Calculated properties

Calculations on O-site Se (Se_O) in monoclinic O₂Zr (space group P2₁/c) (on the O site with 3 Zr neighbours at a mean 2.09 Å, net spin 1 μB at charge +1 and 0 μB at charge 0) with DD-r2SCAN (remark: it has rearranged away from the named sites; one charge is never the lowest (negative U); such values missed their lab check) yield a vertical emission energy if radiative (electron capture at charge +1) of 2.41 eV and a vertical photoionization energy (electron release from charge 0) of 4.68 eV.

With DFT (r2SCAN), we obtain for Ga-site Co (Co_Ga) in monoclinic Ga₂O₃ (on the Ga site with 6 O neighbours at a mean 2.00 Å, net spin 2 μB at charge 0 and 3 μB at charge -1, in a metastable form at charge 0) (remark: a lower electronic state was found; such energies were too low in their lab check) a vertical emission energy if radiative (electron capture at charge 0) of 0.17 eV and a vertical photoionization energy (electron release from charge -1) of 2.18 eV.

Calculations on the N–As complex (Nᵢ–As_Si) in Si (net spin 0 μB at charge +2 and 1 μB at charge +1) with hybrid DFT (HSE06) (remark: one charge is never the lowest (negative U); the pair isn't bound at some charges; such energies were too low in their lab check) yield a vertical emission energy if radiative (electron capture at charge +2) of 0.82 eV, a vertical photoionization energy (electron release from charge +1) of 1.07 eV, a vertical emission energy if radiative (hole capture at charge +1) of 0.08 eV and a vertical photoionization energy (hole release from charge +2) of 0.33 eV.

Calculations on the vacancy–F complex (V_C–F_C) in 4H-CSi (space group P6₃mc) (on the hexagonal site of C and the quasi-cubic site of C, net spin 1 μB at charge +2 and 0 μB at charge +1, in a metastable form at charge +2) with DD-r2SCAN (remark: it has rearranged away from the named sites; such values missed their lab check) yield a vertical emission energy if radiative (electron capture at charge +2) of 2.00 eV, a vertical photoionization energy (electron release from charge +1) of 3.25 eV, a vertical emission energy if radiative (hole capture at charge +1) of 0.26 eV and a vertical photoionization energy (hole release from charge +2) of 1.50 eV.

With DD-r2SCAN, we obtain for interstitial Mo (Moᵢ) in α-Al₂O₃ (space group R3̄c) (net spin 2 μB at charge +2 and 1 μB at charge +1) (remark: such values missed their lab check) a vertical emission energy if radiative (electron capture at charge +2) of 2.66 eV, a vertical photoionization energy (electron release from charge +1) of 5.00 eV, a vertical emission energy if radiative (hole capture at charge +1) of 5.15 eV and a vertical photoionization energy (hole release from charge +2) of 7.49 eV.

With DD-r2SCAN, we obtain for O-site C (C_O) in ordered Hf₀.₅Zr₀.₅O₂ (space group Pc) (on the O site with 1 Hf + 2 Zr neighbours at a mean 2.11 Å, net spin 0 μB at charge 0 and 1 μB at charge -1, in a metastable form at charge -1) (remark: one charge is never the lowest (negative U); a lower electronic state was found; the host also self-traps holes; such values missed their lab check) a vertical emission energy if radiative (hole capture at charge -1) of 1.93 eV.

With HISS, we obtain for the Ta–Ba complex (Ta_Hf–Ba_Hf) in monoclinic HfO₂ (net spin 1 μB at charge +2 and 0 μB at charge +1) (remark: such values missed their lab check) a vertical emission energy if radiative (electron capture at charge +2) of 3.96 eV.